With PBEsol, we obtain for RbCd2BO3Br2 (R32) a mean atomic volume of 26.8 Å³ per atom. With HSE06, we obtain for AgHg2InSe4 (I-42m) a mean atomic volume of 28.9 Å³ per atom. Calculations on Sr4ZnAu (P4/mmm) with WC yield a mean atomic volume of 34.1 Å³ per atom. Calculations on CsLi2VO4 (I-42m) with PET-MAD-S 1.6 (machine-learned potential) yield a mean atomic volume of 14.6 Å³ per atom.